DFT results

derived from the RPA on the volume (on r2SCAN's orbitals) gives YCuSe₂ (space group P3m1, no. 156) a ρ_RPA of 5.71 g cm⁻³. In experiments on YCuSe2 (trigonal, P-3), the density is 5.57 g/cm³ (X-ray).

derived from the RPA on the volume (on r2SCAN's orbitals) predicts that Ba2LaPaO6 (space group Fm-3m) has a ρ_RPA of 6.64 g cm⁻³.

derived from the RPA on the volume (on r2SCAN's orbitals) predicts that Ru7Si8 (space group R3) has a ρ_RPA of 7.64 g cm⁻³.

derived from the RPA on the volume (on r2SCAN's orbitals) predicts that Ga₈O₅(BO₄)(BO₃)₃ (space group Cm, no. 8) has a ρ_RPA of 4.34 g cm⁻³.

derived from the RPA on the volume (on r2SCAN's orbitals) gives Ba2ZnUO6 (space group Fm-3m) a ρ_RPA of 7.54 g cm⁻³.

derived from the RPA on the volume (on r2SCAN's orbitals) gives MnBe₄Al (space group F-43m, no. 216) a ρ_RPA of 3.44 g cm⁻³.

derived from the RPA on the volume (on r2SCAN's orbitals) predicts that Re3HSe4 (space group P-1) has a ρ_RPA of 9.08 g cm⁻³.

derived from the RPA on the volume (on r2SCAN's orbitals) predicts that U₂ZnGa₃ (space group P6₃/mmc, no. 194) has a ρ_RPA of 11.59 g cm⁻³.